Formula & Symmetry & System & experiment & Functional & Remark & Result \\
\hline
rhombohedral CdBe$_{4}$S$_{3}$Se$_{2}$ & R3m, no. 160 & - & - & r²SCAN & - & hole mass (harmonic mean over directions) 0.697 m_e \\
tetragonal Ba$_{3}$SnTi$_{2}$O$_{9}$ & P4/mmm, no. 123 & - & - & RPBE & doubtful & hole mass (harmonic mean over directions) 1.174 m_e \\
monoclinic ordered Ge$_{0.5}$Si$_{2.5}$N$_{4}$ & Pm, no. 6 & biaxial ε$_{∥}$ = -1.2%, (001) plane & - & GFN1-xTB (tight binding) & - & hole mass (harmonic mean over directions) 1.878 m_e; energy relative to the unstrained cell 3.379 meV/atom; mean in-plane stress, positive in tension -3.940 GPa \\
alpha-PbO2-type titanium dioxide & - & under biaxial strain of +1.5% in the (100) plane, other dimensions fixed & unstrained TiO2 (anatase, I41/amd): hole mass = 0.8 m_e (298 K) & PBE & - & hole mass (harmonic mean over directions) 1.530 m_e; energy relative to the unstrained cell 5.853 meV/atom; mean in-plane stress, positive in tension 6.232 GPa \\
cubic Ca$_{2}$SnPbO$_{6}$ & Fm-3m, no. 225 & - & - & r²SCAN & doubtful & hole mass (harmonic mean over directions) 1.086 m_e \\
Ge2Bi2Te5 & Cm & - & - & PBE & doubtful: the gap is so narrow that the bands may be inverted & hole mass (harmonic mean over directions) 0.418 m_e \\
In3AlP2As2 & R3m & +1.5% uniaxial strain along [1-100] & - & PBE & doubtful: the gap is so narrow that the bands may be inverted & hole mass (harmonic mean over directions) 0.069 m_e \\
monoclinic SrHfTa$_{2}$O$_{8}$ & Cm, no. 8 & biaxial ε$_{∥}$ = +0.75%, (001) plane & - & PBE & doubtful & hole mass (harmonic mean over directions) 3.180 m_e \\
trigonal ScGa$_{2}$AlN$_{4}$ & P3m1, no. 156 & under biaxial strain of +3.6% in the (0001) plane, other dimensions fixed & - & LDA & - & hole mass (harmonic mean over directions) 1.899 m_e \\
tetragonal SrCaHf$_{2}$O$_{6}$ & I-42m, no. 121 & biaxial ε$_{∥}$ = -2.4%, (001) plane & - & LDA & doubtful & hole mass (harmonic mean over directions) 0.812 m_e \\
rhombohedral CoAlO$_{3}$ & R-3, no. 148 & - & - & PBEsol & doubtful & hole mass (harmonic mean over directions) 4.361 m_e \\
rhombohedral ordered In$_{0.4}$Al$_{0.6}$N & R-3m, no. 166 & biaxial ε$_{∥}$ = +2.4%, (0001) plane & - & PBE & - & hole mass (harmonic mean over directions) 0.814 m_e; energy relative to the unstrained cell 17.49 meV/atom; mean in-plane stress, positive in tension 11.10 GPa \\
ordered Ba0.5Sr0.5HfO3 & P4/mmm & - & - & PBEsol & doubtful & hole mass (harmonic mean over directions) 1.186 m_e \\
tetragonal calcium metaniobate & P4$_{2}$/mnm, no. 136 & under biaxial strain of -3.6% in the (001) plane, other dimensions fixed & - & PW91 & - & hole mass (harmonic mean over directions) 2.190 m_e \\
monoclinic potassium hexachlorostannate & P2$_{1}$/c, no. 14 & - & - & TASK & doubtful & hole mass (harmonic mean over directions) 3.299 m_e \\
rhombohedral AgSbTi$_{2}$O$_{6}$ & R3, no. 146 & biaxial ε$_{∥}$ = -0.75%, (0001) plane & - & LDA+U & doubtful: it relaxed to a cell whose proportions differ from the given one's by over 8% & hole mass (harmonic mean over directions) 1.971 m_e; energy relative to the unstrained cell 0.881 meV/atom; mean in-plane stress, positive in tension -1.548 GPa \\
orthorhombic CaPbZr$_{2}$O$_{6}$ & Pmm2, no. 25 & at p = 2.5 GPa & - & PBE & doubtful & hole mass (harmonic mean over directions) 2.381 m_e \\
monoclinic ordered Sc$_{0.8}$Al$_{0.2}$N & C2/m, no. 12 & under biaxial strain of +3% in the (010) plane, other dimensions fixed & - & PBE & - & hole mass (harmonic mean over directions) 0.406 m_e; energy relative to the unstrained cell 28.54 meV/atom; mean in-plane stress, positive in tension 13.25 GPa \\
monoclinic Ga$_{4}$ScAlN$_{6}$ & Cm, no. 8 & uniaxial strain ε = -1.2% along [001] & - & PBE & doubtful & hole mass (harmonic mean over directions) 0.752 m_e \\
monoclinic LuB$_{3}$O$_{6}$ & C2, no. 5 & - & - & PBE & - & hole mass (harmonic mean over directions) 2.538 m_e; shear modulus (Hill average) 21.33 GPa; Young's modulus (Hill average) 58.20 GPa \\
orthorhombic Pb$_{2}$SrTi$_{3}$O$_{9}$ & Amm2, no. 38 & - & - & PBEsol+U & - & hole mass (harmonic mean over directions) 0.728 m_e \\
monoclinic AlB$_{3}$N$_{4}$ & Pm, no. 6 & uniaxial strain ε = +2% along [100] & - & rev-vdW-DF2 & - & hole mass (harmonic mean over directions) 0.944 m_e; energy relative to the unstrained cell 3.532 meV/atom; uniaxial stress, positive in tension 7.765 GPa \\
trigonal ZrGeSi$_{2}$O$_{8}$ & P3, no. 143 & at p = 8 GPa & - & PBE & doubtful & hole mass (harmonic mean over directions) 3.073 m_e \\
Sn2SSe & Amm2 & on the lattice of Pb2SSe & - & LDA & doubtful: the gap is so narrow that the bands may be inverted & hole mass (harmonic mean over directions) 0.079 m_e \\
monoclinic ordered Ge$_{0.25}$Si$_{0.75}$O$_{2}$ & C2, no. 5 & uniaxial strain ε = +1.6% along [010] & - & PBEsol+D3 & - & hole mass (harmonic mean over directions) 2.333 m_e \\
Li2AsPS6 & Cm & - & - & GLLB-SC & - & hole mass (harmonic mean over directions) 1.322 m_e \\
Al3B5N8 & Pmm2 & at 2 GPa & - & rev-vdW-DF2 & doubtful & hole mass (harmonic mean over directions) 1.106 m_e \\
monoclinic YSc$_{3}$InN$_{5}$ & Cm, no. 8 & - & - & r²SCAN & - & hole mass (harmonic mean over directions) 0.692 m_e \\
cubic lanthanum aluminate & - & under biaxial strain of +2% in the (111) plane, other dimensions fixed & - & PBEsol & doubtful & hole mass (harmonic mean over directions) 0.912 m_e \\
HfTiZr2O8 & I-42m & +0.75% uniaxial strain along [001] & - & r²SCAN & - & hole mass (harmonic mean over directions) 1.668 m_e; energy relative to the unstrained cell 0.479 meV/atom; uniaxial stress, positive in tension 2.200 GPa \\
LuTaO4 & P-4m2 & - & - & r²SCAN & - & hole mass (harmonic mean over directions) 1.299 m_e \\
YBiIn2O6 & P-3m1 & +4.5% biaxial strain in the (0001) plane & - & PBE & - & hole mass (harmonic mean over directions) 1.989 m_e \\